DFT results

With r2SCAN, we obtain for CuZrN₂ (space group P6₃/mmc) a largest site-resolved magnetic moment of 0.31 μ_B, a magnetisation μ0M of 0.19 T, an absolute spin polarisation at the Fermi level of 58 % and an energetic preference for ferromagnetism over the lowest-lying alternative ordering of 12 meV per magnetic atom.
Calculations on Th₃CoAl₃Si₂ (space group P6̄2m) with r2SCAN yield a largest site-resolved magnetic moment of 0.97 μ_B, a magnetisation μ0M of 0.06 T, an absolute spin polarisation at the Fermi level of 14 % and an energetic preference for ferromagnetism over the lowest-lying alternative ordering of 6 meV per magnetic atom.
With r2SCAN, we obtain for BaMgGa (space group P-62m) a largest site-resolved magnetic moment of 0.32 μ_B, a magnetisation μ0M of 0.00 T, an absolute spin polarisation at the Fermi level of 0.0 % and an energetic preference for ferromagnetism over the lowest-lying alternative ordering of -61 meV per magnetic atom.
Calculations on FeCuBe₂ (space group P4/mmm) with r2SCAN yield a largest site-resolved magnetic moment of 2.35 μ_B, a magnetisation μ0M of 0.00 T, an absolute spin polarisation at the Fermi level of 0.0 % and an energetic preference for ferromagnetism over the lowest-lying alternative ordering of -13.7 meV per magnetic atom.
With r2SCAN, we obtain for LiCoNbS₄ (space group P3m1) (remark: the magnetic order is undecided) a largest site-resolved magnetic moment of 0.15 μ_B, a magnetisation μ0M of 0.05 T, an absolute spin polarisation at the Fermi level of 40 % and an energetic preference for ferromagnetism over the lowest-lying alternative ordering of 1 meV per magnetic atom.
Calculations on BiTh₂O₂ (space group I4/mmm) with r2SCAN yield a largest site-resolved magnetic moment of 0.13 μ_B, a magnetisation μ0M of 0.11 T, an absolute spin polarisation at the Fermi level of 93 % and an energetic preference for ferromagnetism over the lowest-lying alternative ordering of 154.3 meV per magnetic atom.
With PBE, we obtain for ThFe₃Co₂ (space group P6/mmm) a largest site-resolved magnetic moment of 2.43 μ_B, a magnetisation μ0M of 1.22 T, an absolute spin polarisation at the Fermi level of 69 % and an energetic preference for ferromagnetism over the lowest-lying alternative ordering of 32 meV per magnetic atom.
Calculations on CrSnO₂F (space group P4mm) with r2SCAN+rVV10 yield a largest site-resolved magnetic moment of 2.34 μ_B, a magnetisation μ0M of 0.00 T and an energetic preference for ferromagnetism over the lowest-lying alternative ordering of -20 meV per magnetic atom.
Calculations on ScNb2Zn2 (space group I4/mmm) with r2SCAN (remark: the magnetic order is undecided) yield a largest site-resolved magnetic moment of 0.16 μ_B, a magnetisation μ0M of 0.00 T, an absolute spin polarisation at the Fermi level of 0.0 % and an energetic preference for ferromagnetism over the lowest-lying alternative ordering of 0.0 meV per magnetic atom.
With r2SCAN, we obtain for Cu₂OF₂ (space group C2/c) a largest site-resolved magnetic moment of 0.64 μ_B, a magnetisation μ0M of 0.00 T and an energetic preference for ferromagnetism over the lowest-lying alternative ordering of -41 meV per magnetic atom.
With r2SCAN+rVV10, we obtain for Cu3Au-type La₃In (remark: the magnetic order is undecided) a largest site-resolved magnetic moment of 0.14 μ_B, a magnetisation μ0M of 0.06 T, an absolute spin polarisation at the Fermi level of 15 % and an energetic preference for ferromagnetism over the lowest-lying alternative ordering of 0.8 meV per magnetic atom.
With r2SCAN, we obtain for NaZnNi₃O₅ (space group P1̄) a largest site-resolved magnetic moment of 1.60 μ_B, a magnetisation μ0M of 0.00 T and an energetic preference for ferromagnetism over the lowest-lying alternative ordering of -54 meV per magnetic atom.